DFT results

Ta₂S in P4/nmm by r2SCAN+rVV10 → electrons per atom (filled shells, Ta 5d) 4.0, band centre from the Fermi level (filled shells, Ta 5d) -2.85 eV, electrons per atom (filled shells, S 3p) 4.4, band centre from the Fermi level (filled shells, S 3p) -5.88 eV
Sr₂InPuO₆ in P2₁/c by r2SCAN+U → electrons per atom (filled shells, In 5s) 0.6, band centre from the valence band top (filled shells, In 5s) -5.27 eV, electrons per atom (filled shells, In 5p) 0.7, band centre from the valence band top (filled shells, In 5p) -3.40 eV, electrons per atom (filled shells, Pu 6d) 1.6, band centre from the valence band top (filled shells, Pu 6d) -3.10 eV
Tl₂Ac₂Ti₃O₁₀ in I4/mmm by r2SCAN+rVV10 → electrons per atom (filled shells, Tl 6s) 1.8, band centre from the valence band top (filled shells, Tl 6s) -3.27 eV, electrons per atom (filled shells, Tl 6p) 0.6, band centre from the valence band top (filled shells, Tl 6p) -3.40 eV, electrons per atom (filled shells, Ac 6d) 1.0, band centre from the valence band top (filled shells, Ac 6d) -3.26 eV
Y₄N₃ in R3̄m by r2SCAN+rVV10 → electrons per atom (filled shells, Y 4d) 1.6, band centre from the Fermi level (filled shells, Y 4d) -2.99 eV, electrons per atom (filled shells, N 2p) 4.1, band centre from the Fermi level (filled shells, N 2p) -3.72 eV